Simulation summary

1,3-dimethylimidazol-2-ylidene adsorbed on bare Ru(0001), undissociated, 0.99 molecules/nm² by vdW-DF2 => d_min(C_ads-Ru_surf) 2.18 Å